DFT results

With r²SCAN, we obtain for MgYSc4 (space group P4/mmm) a density of states within about 0.4 eV of the Fermi level of 1.512 states/eV per atom.

With HSE, we obtain for Mg5Rh2Pt (space group Pbam) a density of states within about 0.4 eV of the Fermi level of 0.313 states/eV per atom.

With GGA-PBEsol, we obtain for SnAu2InBi (space group P3m1) a density of states within about 0.4 eV of the Fermi level of 0.423 states/eV per atom.

Calculations on YNi3Cu2 (space group P6/mmm) with GGA-PBEsol yield a density of states within about 0.4 eV of the Fermi level of 0.783 states/eV per atom.

Calculations on TaSn3S8 (space group P2/m) with HSEsol yield a density of states within about 0.4 eV of the Fermi level of 0.144 states/eV per atom.

Calculations on Zn on the Cu site in V2PdCu (space group P4/mmm) (site fraction 1/8) with GGA-PBEsol yield a density of states within about 0.4 eV of the Fermi level of 1.020 states/eV per atom.

With GAM, we obtain for Sr2RhAuC (space group P4/mmm) a density of states within about 0.4 eV of the Fermi level of 0.441 states/eV per atom.

Calculations on SnGeCSi5 (space group P222) with WC yield a density of states within about 0.4 eV of the Fermi level of 0.202 states/eV per atom.